Calculated properties

InGaZnO4 (R3m) containing 1.4×10²¹ cm⁻³ of La_In defects (11.1% of In sites), crystal with Ga and Zn in separate layers, periodic array of neutral dopants, at the undoped r2SCAN lattice, no spin-orbit coupling by TASK on r²SCAN geometries (remark: the same calculation in HSE06 missed its lab check) => computed ΔEg on doping (host-like band edges) 0.153 eV
monoclinic HfO2 in #14, complex of carbon at the oxygen position and an oxygen vacancy (C(O)–V(O)), on the O site with 4 Hf neighbours at a mean 2.20 Å and the O site with 3 Hf neighbours at a mean 2.08 Å, net spin 1 μB at charge +1 and 0 μB at charge 0 by DFT-HSE06 (remark: one charge is never the lowest (negative U); such energies were too low in their lab check) => vertical photoluminescence energy for electron capture at charge +1 2.35 eV, optical ionization energy (vertical) for electron detrapping from charge 0 4.42 eV
aqueous-phase conversion of [LaF2(H2O)6]⁺ to [LaF2(OH)(H2O)5] with release of H⁺ by PBE0-D3(BJ)/SMD//B3LYP-D4 with no outer waters and a literature proton hydration energy (remark: the same calculation in ωB97M-V/SMD missed its lab check; the method's mean absolute error on like measurements is 4.1 log units) => pKa value at 25 °C 17.1
amorphous phase of In-Ga-Zn-O with 2:3:1 cation stoichiometry, In atom (bonded to 6 O at 2.20 to 2.34 Å), defect-free, quenched sample 7 by DFT-r2SCAN (remark: such values missed their lab check, which had only other elements; a learned potential made the glass; the sign means little, as η is near 1) => ¹¹⁵In quadrupolar coupling constant C_Q -152 MHz, quadrupole asymmetry parameter η 0.98
gaseous AsH(NMe2), name: (dimethylamido)hydridoarsenic by G0W0@ωB97X-D3(BJ)//ωB97X-D3(BJ) (remark: not checked against measurements) => ionization energy of occupied level 7, counted from the highest, degenerate levels grouped 13.6 eV, ionization energy of occupied level 8, counted from the highest, degenerate levels grouped 14.2 eV, ionization energy of occupied level 9, counted from the highest, degenerate levels grouped 15.5 eV, ionization energy of occupied level 10, counted from the highest, degenerate levels grouped 15.8 eV, ionization energy of occupied level 11, counted from the highest, degenerate levels grouped 15.8 eV, ionization energy of occupied level 12, counted from the highest, degenerate levels grouped 18.4 eV
Ga-Zn-O in the amorphous phase (Ga:Zn at. ratio 1:1), Zn atom (with a share of the trapped electrons; neighbours O at 1.95, 1.96 and 2.50 Å; nearest metal Ga at 2.34 Å; 2.27 Å from the defect) at interstitial H (charge -1; as a hydroxyl; nearest metals Zn at 2.2 Å, Zn at 2.3 Å, Zn at 2.4 Å, Zn at 2.5 Å and Zn at 2.8 Å) by r²SCAN ΔSCF (remark: not checked against measurements; a learned potential made the glass; metals trap two of the electrons; includes a lasting rearrangement of the glass; without the cell's charged background, about 0.2 eV higher per unit of positive charge) => Zn 2p core-level shift (CLS) from the mean Zn binding energy in the pristine film 0.28 eV
cubic Cu in #225, platinum atoms randomly occupying copper lattice sites, 12.0 per 100 lattice sites by DFT-PBEsol => N(EF) 0.31 states/(eV atom)
amorphous phase of In-Ga-Zn-O with 1:2:1 cation stoichiometry, O atom (neighbours Ga at 1.85 Å (which has 4 O), Ga at 2.08 Å (5 O), In at 2.12 Å (5 O); 2.16 Å from the defect) at an O vacancy (charge +2; the missing O was bonded to 1 In and 3 Ga; nearest metals In at 2.0 Å, Ga at 2.3 Å, Ga at 2.3 Å, Ga at 2.6 Å and Ga at 3.4 Å), 1 eV broadening, energy scale calibrated to ZnO's measured peak by LAK with a full core hole on r²SCAN geometries (remark: not checked against measurements; a learned potential made the glass; includes a lasting rearrangement of the glass) => cross section at the 1st of 3 maxima in the O K-edge NEXAFS spectrum 0.98 Mb, O K-edge XAS intensity at the top of peak 2 of 3 (as a cross section) 0.90 Mb, O K-edge XANES peak cross-section (peak 3 of 3) 0.40 Mb
TS1 for Si–O cleavage by H3PO4 in the SiO2 cluster model SiF3-OSi(OH)3 in aqueous solution, 4 further explicit waters, etchant at 1 mol/L, associative path; at this point: Si-O forms by ωB97M-V/SMD//B3LYP-D4 => Wiberg bond order (WBO) of the silicon–oxygen bond to the leaving group 0.74, intrinsic atomic orbital (IAO) charge on the Si center 2.08 e, intrinsic atomic orbital (IAO) charge of the departing oxygen -1.02 e, forming-bond Si–O Wiberg index 0.23
HfF4(-111), reaction Hf(CH3)2* + 2 F* → Hf vacancy + HfF2(CH3)2(g) at a top Hf atom (originally bonded to 6 F), 1.78 nm² cell by ωB97M-V//r²SCAN+rVV10 (remark: not checked against measurements) => etch product desorption energy 2.79 eV
amorphous Si3N4 with 4.3 NH2 and 4.3 NH per nm², reaction NH2* + H2O2 → OOH* + NH3 (surface group's replacement), 1.16 nm² cell by r²SCAN+rVV10 (remark: one patch of a glass that a learned potential made) => highest occupied level of the slab relative to the vacuum level before the reaction -4.51 eV, slab LUMO energy relative to vacuum before the reaction step -0.78 eV
P-doped Σ5 (310)[001] symmetric tilt grain boundary of bcc W, one solute atom per 0.79 nm² by RPBE (remark: only its sign in r2SCAN was checked against measurements) => Rice-Wang change in cleavage work per impurity atom (negative when embrittling), impurity at its minimum-energy site on either cleaved surface -1.71 eV
a-InGaZnO4 obtained at a quenching rate of 3 K ps⁻¹, In atom (bonded to 5 O at 2.04 to 2.26 Å), defect-free, quenched sample 6 by HSE06 on r²SCAN geometries (remark: such values missed their lab check, which had only other elements; a learned potential made the glass) => ¹¹⁵In quadrupolar coupling constant C_Q 107 MHz
amorphous phase of In-Ga-Zn-O with 1:3:2 cation stoichiometry, O atom (bonded to 1 In and 2 Ga; 3.80 Å from the defect) at interstitial H (charge +1; as a hydroxyl; nearest metals Zn at 2.3 Å, Ga at 2.3 Å, Zn at 2.8 Å, Ga at 2.9 Å and Ga at 3.0 Å) by DFT-r2SCAN (remark: not checked against measurements; a learned potential made the glass; includes a lasting rearrangement of the glass; without the cell's charged background, about 0.2 eV higher per unit of positive charge; with the core hole its sign may differ) => O 1s BE shift (initial state only) vs. mean O BE of the defect-free film 0.67 eV, O 1s binding energy shift without final-state effects, relative to the same atom in the absence of the defect 0.15 eV
thermal ALD of RhSi on Si-terminated MnP-type RhSi(011) (axes b < a < c) from [RhCl(CO)2]2, then SiH3Cl, doses: 10 Pa for 2 s then 100 Pa for 10 s, with 5 s purges by a mean-field microkinetic model on r²SCAN+rVV10//rev-vdW-DF2 (worse than guessing on published processes) (remark: this model missed its lab check; growth from the precursor alone may be false; the model has no sink for the precursor's carbon, so any that stays limits growth; some by-products' volatility is assumed; saturation is unsure, as dense layers rebuild the surface; a dose's limit may be the assumed depth at some temperatures; near this end, the deposit may be partly another silicide or the metal) => T_low of the atomic layer deposition window, scanned from 50 to 400 °C 125 °C
diffusion of the F interstitial or interstitialcy along the Σ7 (21-30) twin boundary in WC-type TaN by DFT-r2SCAN (remark: not checked against measurements) => point-defect segregation energy from bulk TaN (negative if exothermic) -4.12 eV
rutile SnO2 in P42/mnm, W on Sn's site, charge +1, spin 1/2, about D2h symmetry, nucleus: O with 3 Sn at 2.05 to 2.06 Å, 4.98 Å from the atom with the most spin, mean of 4 alike by r²SCAN on HSE06 geometries (remark: sensitive to the k-mesh) => ¹⁷O quadrupolar coupling constant CQ 6.38 MHz, atomic spin population (Voronoi partitioning) 0.003 electrons
zinc-blende GaP in F-43m, Si on Ga's site, charge +1, Td symmetry, local vibrational mode: the only one, 3-fold degenerate by DFT-r2SCAN => kinetic energy distribution (KED) fraction for the Si atom in the defect 0.55, fraction of the mode's kinetic energy on a P atom 2.29 Å from the defect's Si atom (largest fraction among 4 such atoms) 0.10, 2nd highest kinetic energy distribution (KED) fraction among the 4 phosphorus atoms 2.29 Å from the defect's silicon 0.10, 3rd highest kinetic energy distribution (KED) fraction among the 4 phosphorus atoms 2.29 Å from the defect's silicon 0.10, fraction of the mode's kinetic energy on a P atom 2.29 Å from the defect's Si atom (4th largest fraction among 4 such atoms) 0.10
gaseous GeH2(NMe2)2, name: bis(dimethylamino)germane by G0W0@ωB97X-D3(BJ)//ωB97X-D3(BJ) => ionization energy of occupied level 13, counted from the highest, degenerate levels grouped 20.0 eV
V_Al near the interface of coherently strained Al0.25Ga0.75N on GaN(0001), 6.1 Å into the Al0.25Ga0.75N from interface 2, the N face, (000-1), of GaN against Al0.25Ga0.75N, at a site bonded to 4 N by HISS (remark: one site in one model; the same calculation in HSE06 missed its lab check) => effective correlation energy U_eff at charge state -1 0.55 eV, effective correlation energy U_eff at charge state -2 0.35 eV
a-Ga2O3, O atom (bonded to 3 Ga at 1.84 to 1.96 Å), defect-free, quenched sample 5 by DFT-r2SCAN (remark: such values missed their lab check; a learned potential made the glass) => C_Q(¹⁷O) 6.03 MHz, quadrupole asymmetry parameter η 0.62
AlH3(N(CH3)3) adsorbed on Al/Co-terminated CoAl(110) precovered with 3.3 CH2CHCH2 per nm², 0.91 nm² cell by rev-vdW-DF2 (remark: this method missed its lab check on clean surfaces; it may split as it lands) => adsorption energy relative to that on the clean surface (positive = destabilized) 0.69 eV
Si0.5Ge0.5(100)-(2×1), with one F on each dimer atom, etch step F2(g) → F (on a further Ge) + F (on its neighbour Ge and a further Ge), with the surface's Ge-Ge parted (the first reaction of F2 near the Si-Ge back bond of (*Ge)2SiF2; once the site has reacted with 1 F2), near the site: one Ge atom starts bonded to Si at 2.37, Ge at 2.43, Ge at 2.44, Ge at 2.44 Å, 1.22 nm² cell by transition-state theory on r²SCAN+rVV10 (remark: this method missed its lab check on barriers; another bond may react more easily; one random arrangement of the alloy) => common logarithm of the reaction frequency per free site in s⁻¹ at 250 °C, gas supplied at 1 Torr 4.8, common logarithm of the reaction frequency per free site in s⁻¹ at 600 °C, gas supplied at 1 Torr 4.4
second intermediate species formed as H3PO4 splits the silicon–oxygen bond of Si(OSiH3)F2-OSiH3 (a cluster mimicking SiO2) in aqueous solution, 6 further explicit waters, etchant at 1 mol/L, associative path; at this point: adduct by B3LYP-D4/C-PCM => length of the Si–O bond to the leaving group 1.961 Å